Relaxed structures from a DFT study of the aqueous cleavage of the Ti-O bond of Ti(OSiH3)2(OH)-OSiH3 (a cluster model of a silicate of Ti) by HF2⁻; 3 further explicit waters

They can include metastable forms and fragments. Learned potentials proposed many of the starting structures.

The reactants' complex (2 F, 17 H, 7 O, 3 Si and 1 Ti atoms, charge -1, singlet), relaxed in B3LYP-D4 in a continuum of water:
30
pbc="F F F"
O 2.16 -0.196 -1.555
Ti 0.88 -0.366 -0.294
O 1.602 -1.845 0.572
Si 1.332 -3.189 1.464
O 0.925 0.79 1.124
Si 0.59 2.092 2.06
O -0.731 -1.254 -0.682
Si -1.45 -2.372 -1.648
F 1.36 3.4 -1.891
F 3.061 2.049 -2.589
O -0.161 1.279 -1.386
O -2.47 -0.429 1.368
O -2.506 1.867 -0.148
H 2.497 0.644 -1.967
H -0.028 -3.732 1.201
H 1.442 -2.879 2.915
H 2.335 -4.232 1.126
H -0.553 1.789 2.959
H 1.779 2.421 2.887
H 0.245 3.27 1.225
H -1.793 -1.778 -2.966
H -0.548 -3.531 -1.872
H -2.697 -2.846 -0.996
H -1.014 1.546 -0.955
H 0.358 2.108 -1.525
H 2.223 2.761 -2.248
H -1.826 -0.814 0.733
H -1.977 -0.338 2.197
H -2.561 1.118 0.495
H -2.473 2.669 0.394

The products' complex (2 F, 17 H, 7 O, 3 Si and 1 Ti atoms, charge -1, singlet), relaxed in B3LYP-D4 in a continuum of water:
30
pbc="F F F"
O -1.231 0.155 1.564
Ti 0.294 1.112 1.12
O 0.884 1.188 -0.637
Si 2.1 0.711 -1.631
O 1.258 1.962 2.449
Si 1.436 3.364 3.285
O -1.101 -1.707 -1.922
Si -0.748 -1.442 -3.514
F 1.354 -0.463 1.367
F -0.778 2.627 0.866
O 0.527 -2.714 0.078
O -2.812 -0.152 -0.625
O -1.236 -2.527 2.157
H -1.191 -0.798 1.834
H 2.058 1.518 -2.876
H 3.421 0.911 -0.978
H 1.967 -0.723 -1.991
H 2.537 3.204 4.269
H 1.774 4.484 2.368
H 0.188 3.705 4.015
H 0.356 -2.362 -3.866
H -0.328 -0.037 -3.747
H -1.925 -1.727 -4.377
H -1.765 -1.109 -1.466
H 0.943 -1.916 0.468
H -0.012 -2.37 -0.671
H -2.922 0.71 -1.055
H -2.287 0.036 0.197
H -2.107 -2.885 1.931
H -0.653 -2.754 1.388

An intermediate (2 F, 17 H, 7 O, 3 Si and 1 Ti atoms, charge -1, singlet), relaxed in B3LYP-D4 in a continuum of water:
30
pbc="F F F"
O -1.677 -0.967 -1.847
Ti 0.415 -0.628 -1.402
O 2.209 -0.319 -1.197
Si 3.62 0.361 -0.705
O 0.285 -1.801 0.026
Si 1.305 -2.51 1.127
O -0.125 1.073 -1.057
Si 0.158 2.692 -0.921
F 0.601 -1.313 -3.085
F -3.468 -0.063 -0.399
O -2.876 2.149 0.954
O -0.871 0.778 2.508
O -2.165 -1.41 1.443
H -1.933 -1.872 -2.081
H 4.322 0.956 -1.87
H 4.487 -0.676 -0.092
H 3.35 1.425 0.296
H 2.107 -1.472 1.82
H 2.217 -3.459 0.443
H 0.477 -3.239 2.116
H -0.95 3.444 -1.556
H 1.432 3.025 -1.61
H 0.271 3.072 0.508
H -2.425 -0.583 -1.255
H -3.121 1.359 0.411
H -2.15 1.817 1.52
H -0.03 0.809 2.026
H -1.312 -0.047 2.183
H -1.404 -1.673 0.888
H -2.751 -0.924 0.806

An intermediate (2 F, 17 H, 7 O, 3 Si and 1 Ti atoms, charge -1, singlet), relaxed in B3LYP-D4 in a continuum of water:
30
pbc="F F F"
O -1.465 -0.503 -1.229
Ti -0.724 -0.219 0.837
O 1.059 -0.429 0.113
Si 2.06 -1.721 0.03
O -0.778 1.591 0.419
Si -1.618 2.88 -0.12
O -0.14 -0.089 2.588
Si 1.141 -0.058 3.602
F -2.549 -0.265 1.295
F -0.808 -2.164 0.849
O 1.901 1.61 -1.458
O -1.4 -3.265 -1.493
O -0.183 0.964 -3.096
H -1.483 -1.44 -1.527
H 1.601 -2.72 -0.97
H 2.197 -2.401 1.346
H 3.41 -1.252 -0.384
H -0.737 3.759 -0.934
H -2.135 3.675 1.027
H -2.772 2.465 -0.96
H 2.391 0.286 2.875
H 1.322 -1.383 4.251
H 0.914 0.959 4.663
H 1.606 0.924 -0.804
H -1.192 -3.075 -0.549
H 1.773 2.459 -1.009
H -1.005 0.021 -1.938
H -2.283 -3.664 -1.484
H -0.688 1.748 -3.36
H 0.586 1.308 -2.575

An intermediate (2 F, 17 H, 7 O, 3 Si and 1 Ti atoms, charge -1, singlet), relaxed in B3LYP-D4 in a continuum of water:
30
pbc="F F F"
O 2.338 1.943 0.109
Ti 0.936 0.736 0.019
O -0.35 1.821 -0.839
Si -0.617 3.039 -1.883
O 1.492 -0.044 -1.587
Si 1.11 -0.504 -3.103
O -0.812 -0.651 0.053
Si -2.249 -0.331 -0.736
F 1.785 -0.698 0.987
F 0.275 1.308 1.746
O -1.02 -2.307 2.042
O -0.852 -0.122 3.69
O 1.577 -3.214 1.798
H 2.354 2.565 0.852
H 0.578 3.308 -2.728
H -1.76 2.718 -2.778
H -0.947 4.291 -1.147
H 2.352 -0.697 -3.898
H 0.274 0.521 -3.783
H 0.356 -1.787 -3.094
H -1.993 -0.134 -2.176
H -3.099 -1.536 -0.554
H -2.961 0.833 -0.164
H -0.407 0.438 3.008
H -0.142 -2.756 2.061
H -0.862 -1.331 0.809
H -0.971 -1.621 2.752
H -0.222 -0.179 4.423
H 2.078 -3.317 2.621
H 1.758 -2.292 1.499

An intermediate (2 F, 17 H, 7 O, 3 Si and 1 Ti atoms, charge -1, singlet), relaxed in B3LYP-D4 in a continuum of water:
30
pbc="F F F"
O -1.521 -1.188 -0.449
Ti 0.493 -0.896 0.248
O -0.134 0.745 0.873
Si -0.201 2.367 0.968
O 0.137 -1.794 1.83
Si -0.171 -1.328 3.373
O 2.291 -0.555 0.514
Si 3.388 0.568 0.971
F 0.774 -2.454 -0.755
F -1.18 0.498 -3.271
O -2.881 0.961 -1.368
O 0.754 0.144 -1.684
O -1.769 -2.026 -3.019
H -1.581 -1.665 -1.318
H -1.481 2.877 0.402
H 0.916 2.998 0.216
H -0.122 2.803 2.387
H -0.226 -2.533 4.239
H -1.473 -0.618 3.464
H 0.9 -0.43 3.877
H 3.809 1.39 -0.194
H 4.585 -0.108 1.533
H 2.819 1.47 2.006
H -2.686 1.813 -0.949
H -2.046 -0.358 -0.601
H -2.261 0.899 -2.148
H 1.465 -0.234 -2.223
H -0.025 0.292 -2.317
H -1.535 -1.082 -3.244
H -1.037 -2.56 -3.361

The products' complex (2 F, 17 H, 7 O, 3 Si and 1 Ti atoms, charge -1, singlet), relaxed in B3LYP-D4 in a continuum of water:
30
pbc="F F F"
O -0.917 -1.917 -1.132
Ti -0.114 -1.463 0.91
O 0.634 -1.182 2.59
Si 1.578 -0.01 3.241
O 0.773 -0.023 0.125
Si 1.647 0.787 -0.981
O -2.107 1.756 -0.216
Si -1.408 3.174 0.251
F -1.142 -2.948 1.458
F 1.232 -2.717 0.337
O 1.338 -3.085 -2.297
O -1.705 -0.394 1.11
O -1.89 0.244 -2.47
H -1.266 -1.13 -1.628
H 0.933 1.323 3.125
H 1.789 -0.308 4.682
H 2.905 0.045 2.573
H 0.786 1.686 -1.793
H 2.331 -0.157 -1.908
H 2.683 1.619 -0.314
H -2.183 3.818 1.345
H -0.018 2.969 0.73
H -1.401 4.072 -0.928
H 1.874 -2.379 -2.692
H -2.511 -0.862 1.375
H 1.523 -3.027 -1.332
H -0.23 -2.314 -1.714
H -1.968 0.921 0.353
H -1.207 0.596 -3.061
H -1.959 0.905 -1.738

The reactants' complex (2 F, 17 H, 7 O, 3 Si and 1 Ti atoms, charge -1, singlet), relaxed in B3LYP-D4 in a continuum of water:
30
pbc="F F F"
O 0.611 0.223 -1.508
Ti -0.249 -0.623 0.261
O -1.007 -0.896 1.901
Si -1.428 -0.469 3.426
O 1.127 -1.817 0.294
Si 2.685 -2.326 0.355
O -1.457 -1.49 -0.8
Si -2.41 -1.601 -2.129
F 2.687 1.427 -0.615
F -0.892 2.225 -2.055
O -1.427 1.185 0.133
O 1.098 0.795 1.189
O 1.3 3.636 -1.341
H 1.497 0.648 -1.304
H -2.903 -0.549 3.58
H -0.986 0.919 3.715
H -0.79 -1.394 4.397
H 3.341 -2.123 -0.962
H 3.435 -1.572 1.391
H 2.709 -3.771 0.692
H -3.077 -2.927 -2.138
H -3.445 -0.536 -2.107
H -1.597 -1.456 -3.363
H -1.316 1.691 -0.749
H -2.377 1.045 0.266
H 0.056 0.969 -1.883
H 0.651 1.596 1.503
H 1.822 1.112 0.542
H 1.876 2.886 -1.067
H 0.466 3.193 -1.623

An intermediate (2 F, 17 H, 7 O, 3 Si and 1 Ti atoms, charge -1, singlet), relaxed in B3LYP-D4 in a continuum of water:
30
pbc="F F F"
O -2.664 -0.778 -0.391
Ti -0.883 -0.811 -0.643
O 1.712 -0.808 -1.144
Si 2.834 -1.391 -0.08
O -0.297 -1.063 1.125
Si 0.089 -0.481 2.599
O -0.439 1.068 -0.54
Si 0.767 2.086 -0.975
F -0.59 -2.624 -1.008
F -0.926 -0.6 -2.565
O -2.099 2.288 1.273
O -3.723 0.205 1.879
O 1.368 -1.197 -3.759
H -3.093 -0.491 0.464
H 2.509 -2.771 0.359
H 4.175 -1.396 -0.718
H 2.845 -0.495 1.096
H 1.092 -1.363 3.253
H 0.656 0.891 2.519
H -1.117 -0.434 3.47
H 0.258 3.481 -0.851
H 1.956 1.973 -0.093
H 1.197 1.891 -2.384
H 0.445 -0.949 -3.511
H -1.489 1.849 0.628
H -3.148 1.01 1.794
H -1.523 2.634 1.971
H -3.379 -0.267 2.654
H 1.777 -0.991 -2.118
H 1.69 -0.465 -4.307

An intermediate (2 F, 17 H, 7 O, 3 Si and 1 Ti atoms, charge -1, singlet), relaxed in B3LYP-D4 in a continuum of water:
30
pbc="F F F"
O 1.864 2.659 0.174
Ti 0.799 1.153 0.075
O -0.546 -0.653 0.047
Si -2.184 -0.578 -0.263
O 1.442 0.541 -1.572
Si 1.327 -0.705 -2.619
O -0.752 1.923 -0.703
Si -1.232 2.638 -2.085
F 1.993 -0.054 0.984
F 0.033 1.463 1.81
O -0.938 -0.384 3.48
O 1.42 -1.773 2.961
O 0.334 -3.001 0.797
H 2.421 2.896 -0.584
H -2.716 -1.941 -0.015
H -2.853 0.376 0.647
H -2.446 -0.215 -1.672
H -0.067 -0.912 -3.088
H 1.797 -1.971 -1.994
H 2.181 -0.43 -3.806
H -0.579 3.968 -2.244
H -0.897 1.821 -3.281
H -2.704 2.844 -2.064
H 1.752 -1.108 2.317
H -0.177 -1.554 0.313
H -1.051 0.025 4.351
H -0.639 0.347 2.89
H 0.586 -1.362 3.288
H 1.052 -3.299 0.216
H 0.778 -2.715 1.638
